{"formula": "pair of neutral Cs and Ta atoms in vacuum", "case": "lowest electronic state found, spin-unrestricted", "xc": "scalar-relativistic r²SCAN", "twice the total spin projection (2S_z) at 1.6 Å": 4, "twice the total spin projection (2S_z) at 1.8 Å": 4, "twice the total spin projection (2S_z) at 2 Å": 4, "twice the total spin projection (2S_z) at 2.2 Å": 6, "twice the total spin projection (2S_z) at 2.4 Å": 6, "twice the total spin projection (2S_z) at 2.6 Å": 4}
{"formula": "pair of neutral Y and Re atoms in vacuum", "case": "lowest electronic state found, spin-unrestricted", "xc": "scalar-relativistic r²SCAN", "twice the total spin projection (2S_z) at 0.35 Å": 2, "twice the total spin projection (2S_z) at 0.4 Å": 2, "twice the total spin projection (2S_z) at 0.45 Å": 0.00, "twice the total spin projection (2S_z) at 0.5 Å": 0.00, "twice the total spin projection (2S_z) at 0.6 Å": 0.00, "twice the total spin projection (2S_z) at 0.7 Å": 0.00}
{"formula": "an isolated pair of neutral Y and Ba atoms", "case": "lowest electronic state found, spin-unrestricted", "xc": "scalar-relativistic r²SCAN", "twice the total spin projection (2S_z) at 0.8 Å": 1, "twice the total spin projection (2S_z) at 0.9 Å": 3, "twice the total spin projection (2S_z) at 1 Å": 3, "twice the total spin projection (2S_z) at 1.1 Å": 3, "twice the total spin projection (2S_z) at 1.2 Å": 1, "twice the total spin projection (2S_z) at 1.3 Å": 5}
{"formula": "pair of neutral S and La atoms in vacuum", "case": "lowest electronic state found, spin-unrestricted", "xc": "scalar-relativistic LDA", "remark": "unlike r2SCAN's", "twice the total spin projection (2S_z) at 0.3 Å": 1, "twice the total spin projection (2S_z) at 1.1 Å": 1}
{"formula": "pair of neutral Ar and Cd atoms in vacuum", "case": "lowest electronic state found, spin-unrestricted", "xc": "scalar-relativistic PBE0", "remark": "the basis may hold a barely bound electron too tightly; unlike r2SCAN's", "twice the total spin projection (2S_z) at 0.45 Å": 2}
{"formula": "pair of neutral C and Mo atoms in vacuum", "case": "lowest electronic state found, spin-unrestricted", "xc": "scalar-relativistic CCSD(T)", "remark": "unlike r2SCAN's", "twice the total spin projection (2S_z) at 0.7 Å": 0.00, "twice the total spin projection (2S_z) at 0.9 Å": 4}
{"formula": "an isolated pair of neutral Al and Cl atoms", "case": "lowest electronic state found, spin-unrestricted", "xc": "scalar-relativistic r²SCAN", "twice the total spin projection (2S_z) at 0.9 Å": 0.00, "twice the total spin projection (2S_z) at 1 Å": 0.00, "twice the total spin projection (2S_z) at 1.1 Å": 0.00, "twice the total spin projection (2S_z) at 1.2 Å": 0.00, "twice the total spin projection (2S_z) at 1.3 Å": 0.00, "twice the total spin projection (2S_z) at 1.4 Å": 0.00}
{"formula": "pair of neutral Cr and Kr atoms in vacuum", "case": "lowest electronic state found, spin-unrestricted", "xc": "scalar-relativistic r²SCAN", "remark": "spin-contaminated, so the true ground state's may differ", "twice the total spin projection (2S_z) at 0.35 Å": 0.00}
{"formula": "pair of neutral Ge and Pb atoms in vacuum", "case": "lowest electronic state found, spin-unrestricted", "xc": "scalar-relativistic r²SCAN", "twice the total spin projection (2S_z) at 1.6 Å": 0.00, "twice the total spin projection (2S_z) at 1.8 Å": 0.00, "twice the total spin projection (2S_z) at 2 Å": 2, "twice the total spin projection (2S_z) at 2.2 Å": 2, "twice the total spin projection (2S_z) at 2.4 Å": 2}
{"formula": "Os (free atom, neutral)", "case": "lowest spin-unrestricted state found", "xc": "scalar-relativistic r²SCAN", "remark": "lacks spin-orbit coupling, which matters here", "net number of unpaired spins": 4}
{"formula": "pair of neutral Sn and Tl atoms in vacuum", "case": "lowest electronic state found, spin-unrestricted", "xc": "scalar-relativistic Hartree-Fock", "remark": "unlike r2SCAN's", "twice the total spin projection (2S_z) at 0.6 Å": 3, "twice the total spin projection (2S_z) at 2 Å": 3}
{"formula": "an isolated pair of neutral Cr and Cu atoms", "case": "lowest electronic state found, spin-unrestricted", "xc": "scalar-relativistic MP2", "remark": "less sure, as one determinant describes the pair poorly; unlike r2SCAN's", "twice the total spin projection (2S_z) at 1 Å": 1}
{"formula": "pair of neutral Xe and Bi atoms in vacuum", "case": "lowest electronic state found, spin-unrestricted", "xc": "scalar-relativistic r²SCAN", "twice the total spin projection (2S_z) at 1.8 Å": 1, "twice the total spin projection (2S_z) at 2 Å": 1, "twice the total spin projection (2S_z) at 2.2 Å": 1, "twice the total spin projection (2S_z) at 2.4 Å": 1, "twice the total spin projection (2S_z) at 2.6 Å": 1, "twice the total spin projection (2S_z) at 2.8 Å": 3}
{"formula": "an isolated pair of neutral K and V atoms", "case": "lowest electronic state found, spin-unrestricted", "xc": "scalar-relativistic r²SCAN", "twice the total spin projection (2S_z) at 0.5 Å": 0.00, "twice the total spin projection (2S_z) at 0.6 Å": 0.00, "twice the total spin projection (2S_z) at 0.7 Å": 0.00, "twice the total spin projection (2S_z) at 0.8 Å": 2, "twice the total spin projection (2S_z) at 0.9 Å": 2, "twice the total spin projection (2S_z) at 1 Å": 4}
{"formula": "pair of neutral Se and Zr atoms in vacuum", "case": "lowest electronic state found, spin-unrestricted", "xc": "scalar-relativistic LDA", "remark": "unlike r2SCAN's", "twice the total spin projection (2S_z) at 1.2 Å": 2, "twice the total spin projection (2S_z) at 1.4 Å": 2, "twice the total spin projection (2S_z) at 1.5 Å": 0.00, "twice the total spin projection (2S_z) at 1.6 Å": 0.00, "twice the total spin projection (2S_z) at 1.8 Å": 0.00, "twice the total spin projection (2S_z) at 2 Å": 0.00}
{"formula": "pair of neutral Si and Kr atoms in vacuum", "case": "lowest electronic state found, spin-unrestricted", "xc": "scalar-relativistic ωB97M-V", "remark": "unlike r2SCAN's", "twice the total spin projection (2S_z) at 0.6 Å": 2, "twice the total spin projection (2S_z) at 0.7 Å": 2}
{"formula": "pair of neutral B and La atoms in vacuum", "case": "lowest electronic state found, spin-unrestricted", "xc": "scalar-relativistic CCSD(T)", "remark": "unlike r2SCAN's", "twice the total spin projection (2S_z) at 0.15 Å": 0.00, "twice the total spin projection (2S_z) at 2 Å": 0.00}
{"formula": "pair of neutral H and K atoms in vacuum", "case": "lowest electronic state found, spin-unrestricted", "xc": "scalar-relativistic MP2", "remark": "unlike r2SCAN's", "twice the total spin projection (2S_z) at 0.2 Å": 0.00}
{"formula": "pair of neutral Sr and Ta atoms in vacuum", "case": "lowest electronic state found, spin-unrestricted", "xc": "scalar-relativistic r²SCAN", "twice the total spin projection (2S_z) at 0.8 Å": 1, "twice the total spin projection (2S_z) at 0.9 Å": 3, "twice the total spin projection (2S_z) at 1 Å": 3, "twice the total spin projection (2S_z) at 1.1 Å": 1, "twice the total spin projection (2S_z) at 1.2 Å": 3, "twice the total spin projection (2S_z) at 1.3 Å": 3}
{"formula": "pair of neutral Cu and Cs atoms in vacuum", "case": "lowest electronic state found, spin-unrestricted", "xc": "scalar-relativistic r²SCAN", "remark": "the basis may hold a barely bound electron too tightly", "twice the total spin projection (2S_z) at 0.4 Å": 0.00}
{"formula": "an isolated pair of neutral Pd atoms", "case": "lowest electronic state found, spin-unrestricted", "xc": "scalar-relativistic r²SCAN", "twice the total spin projection (2S_z) at 1.6 Å": 0.00, "twice the total spin projection (2S_z) at 1.8 Å": 2, "twice the total spin projection (2S_z) at 2 Å": 2, "twice the total spin projection (2S_z) at 2.2 Å": 2, "twice the total spin projection (2S_z) at 2.4 Å": 2}
{"formula": "pair of neutral Te and W atoms in vacuum", "case": "lowest electronic state found, spin-unrestricted", "xc": "scalar-relativistic CCSD(T)", "remark": "unlike r2SCAN's", "twice the total spin projection (2S_z) at 1.6 Å": 2, "twice the total spin projection (2S_z) at 1.8 Å": 2}
{"formula": "pair of neutral Na and Tl atoms in vacuum", "case": "lowest electronic state found, spin-unrestricted", "xc": "scalar-relativistic LDA", "remark": "unlike r2SCAN's", "twice the total spin projection (2S_z) at 2.4 Å": 0.00, "twice the total spin projection (2S_z) at 2.6 Å": 0.00, "twice the total spin projection (2S_z) at 2.8 Å": 0.00}
{"formula": "pair of neutral Cd and Lu atoms in vacuum", "case": "lowest electronic state found, spin-unrestricted", "xc": "scalar-relativistic r²SCAN", "twice the total spin projection (2S_z) at 0.9 Å": 3, "twice the total spin projection (2S_z) at 1 Å": 3, "twice the total spin projection (2S_z) at 1.1 Å": 3, "twice the total spin projection (2S_z) at 1.2 Å": 3, "twice the total spin projection (2S_z) at 1.3 Å": 3, "twice the total spin projection (2S_z) at 1.4 Å": 3}
{"formula": "an isolated pair of neutral H and Ti atoms", "case": "lowest electronic state found, spin-unrestricted", "xc": "scalar-relativistic CCSD(T)", "remark": "unlike r2SCAN's", "twice the total spin projection (2S_z) at 1.2 Å": 1}
{"formula": "pair of neutral Ti and Te atoms in vacuum", "case": "lowest electronic state found, spin-unrestricted", "xc": "scalar-relativistic Hartree-Fock", "remark": "unlike r2SCAN's", "twice the total spin projection (2S_z) at 1.5 Å": 4}
{"formula": "pair of neutral Rb and Sn atoms in vacuum", "case": "lowest electronic state found, spin-unrestricted", "xc": "scalar-relativistic r²SCAN", "twice the total spin projection (2S_z) at 2.2 Å": 1, "twice the total spin projection (2S_z) at 2.4 Å": 3, "twice the total spin projection (2S_z) at 2.6 Å": 3, "twice the total spin projection (2S_z) at 2.8 Å": 3}
{"formula": "pair of neutral Li and Rh atoms in vacuum", "case": "lowest electronic state found, spin-unrestricted", "xc": "scalar-relativistic CCSD(T)", "remark": "unlike r2SCAN's", "twice the total spin projection (2S_z) at 1.5 Å": 0.00}
{"formula": "pair of neutral Zr and Bi atoms in vacuum", "case": "lowest electronic state found, spin-unrestricted", "xc": "scalar-relativistic CCSD(T)", "remark": "unlike r2SCAN's", "twice the total spin projection (2S_z) at 2 Å": 1}
{"formula": "an isolated pair of neutral Sb and Re atoms", "case": "lowest electronic state found, spin-unrestricted", "xc": "scalar-relativistic CCSD(T)", "remark": "less sure, as one determinant describes the pair poorly; unlike r2SCAN's", "twice the total spin projection (2S_z) at 2.4 Å": 2}
{"formula": "pair of neutral Cr and Y atoms in vacuum", "case": "lowest electronic state found, spin-unrestricted", "xc": "scalar-relativistic r²SCAN", "remark": "spin-contaminated, so the true ground state's may differ", "twice the total spin projection (2S_z) at 2 Å": 3, "twice the total spin projection (2S_z) at 2.2 Å": 3}
{"formula": "pair of neutral F and Ni atoms in vacuum", "case": "lowest electronic state found, spin-unrestricted", "xc": "scalar-relativistic r²SCAN", "twice the total spin projection (2S_z) at 0.4 Å": 1, "twice the total spin projection (2S_z) at 0.45 Å": 1, "twice the total spin projection (2S_z) at 0.5 Å": 1, "twice the total spin projection (2S_z) at 0.6 Å": 1, "twice the total spin projection (2S_z) at 0.7 Å": 1, "twice the total spin projection (2S_z) at 0.8 Å": 1}